Calculated properties

According to LDA, the (110) surface of chalcopyrite CuAlSe2 [I-42d] (7.9 Å film) (remark: doubtful: it includes the strain energy of another functional's geometry) has a surface formation energy of 0.58 J/m².
At the r2SCAN level, AlAgRhRu(110) surface [F-43m] (6.6 Å thin film) (remark: doubtful: it includes the strain energy of another functional's geometry) shows a surface formation energy of 1.74 J/m².
At the LDA level, Al5Ni2(110) surface [C2/m] (10.6 Å thin film) (remark: doubtful: it includes the strain energy of another functional's geometry) shows a surface formation energy of 1.64 J/m².
At the PBE level, AlNaGe(100) surface [P4/nmm] (6.2 Å thin film) (remark: doubtful: it includes the strain energy of another functional's geometry) shows a surface formation energy of 0.59 J/m².
According to revPBE, B2 SiRu(110) surface (6.2 Å thin film) (remark: doubtful: it includes the strain energy of another functional's geometry) has a surface formation energy of 1.50 J/m².
At the PBE level, rock-salt tin selenide(110) surface (6.4 Å thin film) (remark: doubtful: it includes the strain energy of another functional's geometry) shows a surface formation energy of 0.51 J/m².
According to PET-MAD-S 1.6 (machine-learned potential), ordered Mg0.5Zn0.5O(11-20) surface [P3m1] (6.5 Å thin film) has a surface formation energy of 1.34 J/m².
At the PET-OMAD-S (machine-learned potential) level, ordered Ga0.25Al0.75As(11-20) surface [P-3m1] (9.3 Å thin film) shows a surface formation energy of 0.66 J/m².
According to PBE, the (11-20) surface of NiAs-type NiBi [P63/mmc] (6.2 Å film) has a surface formation energy of 0.98 J/m².
At the PBE level, Al2Ba3Si2(010) surface [Immm] (12.5 Å thin film) (remark: doubtful: it includes the strain energy of another functional's geometry) shows a surface formation energy of 0.88 J/m².
At the PET-OMAD-S (machine-learned potential) level, Ge2N2O(010) surface [Cmc21] (11.7 Å thin film) shows a surface formation energy of 1.57 J/m².
At the PET-OMAD-S (machine-learned potential) level, Sn3CuAu2(10-10) surface [P-3m1] (7.4 Å thin film) shows a surface formation energy of 0.71 J/m².
According to MACE-MPA-0 (machine-learned potential), Th2S3-type titanium(III) oxide(100) surface (3.9 Å thin film) has a surface formation energy of 0.68 J/m².
At the PBEsol level, the (100) surface of MgSiO3 [C2/m] (15.5 Å film) shows a surface formation energy of 1.13 J/m².
At the PET-MAD-S 1.6 (machine-learned potential) level, the (110) surface of LiPd2Cu [Fm-3m] (4.2 Å film) shows a surface formation energy of 1.36 J/m².
At the LDA level, the (10-10) surface of ZrHfC2 [R-3m] (4.7 Å film) (remark: doubtful: it includes the strain energy of another functional's geometry) shows a surface formation energy of 4.28 J/m².